HSE06 run on In6AlP6As (space group R3m, #160), Sn at the In position (Sn_In) (site 1 of 6), site fraction 1/18 finished: computed maximum gap around the Fermi energy = 0.802 eV, computed energy separation between the highest filled and lowest empty states = 0.000 eV
PBEsol run on Pd5Sn (space group Cmmm) finished: density of states within about 0.4 eV of the Fermi energy = 0.755 states/eV per atom
LDA run on CaIrO3 (space group P6322), V substituting for Ir, 1 in 6 (remark: doubtful: it includes the strain energy of another functional's geometry) finished: substitutional energy = -6.02 eV
AM05 run on Cd5SeTe4 (space group I-4m2), neutral Cd interstitial, 30-atom cell, from the pure elements (remark: doubtful: it includes the strain energy of another functional's geometry) finished: formation energy = 1.62 eV
optPBE-vdW run on Ni3Au4 (space group I4/mmm), Ga substituting for Au (13-fold site), 1 in 20 (remark: doubtful: it includes the strain energy of another functional's geometry) finished: substitutional energy = -0.68 eV
HSE06 run on ZrPtPd2 (space group P4/mmm, #123), neutral Pd-on-Zr antisite defect (Pd_Zr), 32 atoms per supercell (remark: doubtful: the average over energy may be far from the value at the Fermi level itself, and can even change the other way) finished: density of states within about 0.4 eV of the Fermi energy = 0.254 states/eV per atom
HSEsol run on ordered K0.2Na0.8I(110) (space group I4/mmm, #139), 9.8-Å-thick slab finished: computed VBM–CBM gap = 4.64 eV
r2SCAN run on Al6P2As3Sb (space group P3m1, #156), Sn at the As position (Sn_As) (site 3 of 3), site fraction 1/9 (remark: doubtful) finished: total spin magnetic moment of the cell = 0.250 μB, highest spin moment of any atom = 0.037 μB